DFT results

* MoCd3 [Pm-3m, no. 221]: GGA-PBEsol average DOS within approximately ±0.2 eV of the Fermi level 0.567 states/eV per atom, average electron speed at the Fermi level 2.745 10⁵ m/s, shear modulus (VRH average) 52.85 GPa, isotropic Young's modulus in the Voigt–Reuss–Hill (VRH) scheme 138.9 GPa, elastic stiffness constant C11 165.0 GPa, elastic stiffness constant C12 104.6 GPa
* WRuO4 [Cmmm, no. 65], under biaxial strain of +2.4% in the (001) plane, other dimensions fixed: r²SCAN average DOS within approximately ±0.2 eV of the Fermi level 0.410 states/eV per atom
* titanium mononitride [Fm-3m, no. 225], at the lattice parameters of InN: LAK average DOS within approximately ±0.2 eV of the Fermi level 0.666 states/eV per atom, average electron speed at the Fermi level 4.963 10⁵ m/s
* TaNiSi [F-43m], on the lattice of VNiSi: GGA-PBEsol average DOS within approximately ±0.2 eV of the Fermi level 0.647 states/eV per atom, average electron speed at the Fermi level 4.219 10⁵ m/s, maximum atom-resolved spin moment 0.000 Bohr magnetons, Drude plasma energy ħω_p averaged over directions 5.149 eV, direction-averaged ρλ 8.490 10⁻¹⁶ Ω m²
* HfWN2 [P-6m2, no. 187], P = 4 GPa: LDA+SOC average DOS within approximately ±0.2 eV of the Fermi level 0.257 states/eV per atom, average electron speed at the Fermi level 2.796 10⁵ m/s
* TaNb4N5 [Cm, no. 8], biaxial ε∥ = -1.5%, (001) plane: r²SCAN average DOS within approximately ±0.2 eV of the Fermi level 0.072 states/eV per atom, energy difference ΔE with respect to the unstrained lattice 11.67 meV/atom, mean in-plane stress σ∥ (positive = tensile) -11.43 GPa
* PtNi3SiGe3 [Pm, no. 6]: MS2 average DOS within approximately ±0.2 eV of the Fermi level 0.300 states/eV per atom
* TaNbP2 [Pmma, no. 51]: GGA-PBE average DOS within approximately ±0.2 eV of the Fermi level 0.600 states/eV per atom
* niobium disulphide, free-standing 2D crystal: r²SCAN average DOS within approximately ±0.2 eV of the Fermi level 0.567 states/eV per atom
* WC-type molybdenum monocarbide: LDA average DOS within approximately ±0.2 eV of the Fermi level 0.214 states/eV per atom, average electron speed at the Fermi level 5.609 10⁵ m/s
* AlBP2 [P-3m1, no. 164]: LDA average DOS within approximately ±0.2 eV of the Fermi level 0.295 states/eV per atom
* NbWS4 [Cm]: LDA average DOS within approximately ±0.2 eV of the Fermi level 0.443 states/eV per atom